Calculated properties

Al₂S₃ (C2/m), without spin polarization
functional: r2SCAN+rVV10
cell volume per atom: 19 Å^3/atom

CuAuCrO5 (I4/mmm)
functional: r2SCAN+U
cell volume per atom: 14 Å^3/atom

MoCu6 (P21/m), no spin
functional: DFT (r2SCAN)
cell volume per atom: 12 Å^3/atom

Cr₂Ge₃O₁₀ (Cm)
functional: r2SCAN+U+rVV10
cell volume per atom: 9 Å^3/atom

RuSiO₆ (P3̄)
functional: r2SCAN+rVV10
cell volume per atom: 15 Å^3/atom

VPO₄·2H₂O (P2₁/c)
functional: r2SCAN+U
cell volume per atom: 9 Å^3/atom

CuGaGeP₃ (P1)
functional: r2SCAN+rVV10
cell volume per atom: 19 Å^3/atom

Ca₂Ni₆AlO₁₄ (P2₁/m)
functional: DFT (r2SCAN)
cell volume per atom: 12 Å^3/atom

LaTiAs2 (P21/m)
functional: r2SCAN+rVV10
cell volume per atom: 24 Å^3/atom

ScRuN (P4/mmm)
functional: DFT (r2SCAN)
cell volume per atom: 12 Å^3/atom

ZnMnO2 (Pna21)
functional: r2SCAN+U
cell volume per atom: 13 Å^3/atom

Cu₃GaSe₃ (Cm)
functional: DFT (r2SCAN)
cell volume per atom: 20 Å^3/atom

Au₂O₃Se₃S (P2₁/m)
functional: r2SCAN+rVV10
cell volume per atom: 19 Å^3/atom

Ba₃Ir₂O₉ (R3̄c)
functional: DFT (r2SCAN)
cell volume per atom: 15 Å^3/atom

Sc2SnO2 (I4/mmm)
functional: DFT (r2SCAN)
cell volume per atom: 17 Å^3/atom

YGe3N3 (P6322)
functional: DFT (r2SCAN)
cell volume per atom: 17 Å^3/atom

SrSn₃ (P3̄m1), without spin polarization
functional: r2SCAN+rVV10
cell volume per atom: 34 Å^3/atom

Li₄FeNbSi₂O₉(O₂) (Pm)
functional: DFT (r2SCAN)
cell volume per atom: 10 Å^3/atom

MoSbS₄ (P1̄), without spin polarization
functional: r2SCAN+rVV10
cell volume per atom: 22 Å^3/atom

SiSeF₈ (P1)
functional: r2SCAN+rVV10
cell volume per atom: 14 Å^3/atom

Sr₄Sn₅W₂O₁₂ (P1̄), without spin polarization
functional: DFT (r2SCAN)
cell volume per atom: 18 Å^3/atom

Zr5FeAu2 (Cmcm)
functional: DFT (r2SCAN)
cell volume per atom: 20 Å^3/atom

Ni3Pt4 (R3)
functional: DFT (r2SCAN)
cell volume per atom: 14 Å^3/atom

Bi₂MnHfS₆ (P2₁/c)
functional: r2SCAN+rVV10
cell volume per atom: 22 Å^3/atom